Simulation summary

TiBi<sub>2</sub>ScO<sub>6</sub> (titanium bismuth scandium oxide) [R3] by r²SCAN => lowest Γ-point phonon frequency excluding acoustic modes (imaginary reported as negative) 77.10 cm^-1
Sr<sub>3</sub>PbO<sub>4</sub> (strontium lead oxide) [Pm-3m] by GGA-PBEsol => lowest Γ-point phonon frequency excluding acoustic modes (imaginary reported as negative) -140.4 cm^-1, mean electronic dielectric constant ε<sub>∞</sub> 6.579, n<sub>avg</sub> (long-wavelength limit, mean over directions) 2.565, Δn (n<sub>e</sub> − n<sub>o</sub>) 0.000
Ti-Ir compound Ti<sub>3</sub>Ir [Fm-3m] by SevenNet-0 (machine-learned potential) (remark: not the ground state) => lowest Γ-point phonon frequency excluding acoustic modes (imaginary reported as negative) 94.08 cm^-1
Nb<sub>2</sub>Rh<sub>2</sub>InSb (niobium rhodium indium antimonide) [I-42d] by GGA-PBEsol => lowest Γ-point phonon frequency excluding acoustic modes (imaginary reported as negative) 95.44 cm^-1
Zr-Fe-Bi compound Zr<sub>6</sub>FeBi<sub>2</sub> [P-62m] by r²SCAN => lowest Γ-point phonon frequency excluding acoustic modes (imaginary reported as negative) 72.86 cm^-1
In<sub>5</sub>Ga<sub>2</sub>As<sub>7</sub> (indium gallium arsenide) [R3m] by GGA-PBEsol => lowest Γ-point phonon frequency excluding acoustic modes (imaginary reported as negative) 25.47 cm^-1
MgCoMn2B [P4/mmm] by PET-OMat-S (machine-learned potential) => lowest Γ-point phonon frequency excluding acoustic modes (imaginary reported as negative) 38.97 cm^-1
Co-Ru compound Co<sub>5</sub>Ru<sub>4</sub> [I4/mmm] by PET-OMat-S (machine-learned potential) => lowest Γ-point phonon frequency excluding acoustic modes (imaginary reported as negative) 139.3 cm^-1
Sc<sub>4</sub>ZnC<sub>2</sub>Pb [P-6m2] by PET-OMAD-S (machine-learned potential) => lowest Γ-point phonon frequency excluding acoustic modes (imaginary reported as negative) 40.38 cm^-1
TiPtNi<sub>2</sub>Ge<sub>2</sub> (titanium platinum nickel germanide) [P4mm] by GGA-PBEsol => lowest Γ-point phonon frequency excluding acoustic modes (imaginary reported as negative) 60.38 cm^-1
Ca<sub>4</sub>Ti<sub>3</sub>O<sub>10</sub> (calcium titanium oxide) [I4/mmm] by MACE-MPA-0 (machine-learned potential) => lowest Γ-point phonon frequency excluding acoustic modes (imaginary reported as negative) -106.2 cm^-1
Mn2IrCo2PdGa2 [P-4m2] by SevenNet-l3i5 (machine-learned potential) => lowest Γ-point phonon frequency excluding acoustic modes (imaginary reported as negative) 46.65 cm^-1